Calculated properties

Ti3Mn2 (P4/mmm, No. 123) by DFT-r2SCAN → mean atoms-in-molecules (AIM) basin volume for Ti 12.4 Å3, mean atoms-in-molecules (AIM) basin volume for Mn 17.5 Å3
CsV3Br12 (R3c, No. 161) by r²SCAN+U+rVV10 → mean atoms-in-molecules (AIM) basin volume for Cs 38.6 Å3, mean atoms-in-molecules (AIM) basin volume for V 11.1 Å3, mean atoms-in-molecules (AIM) basin volume for Br 40.7 Å3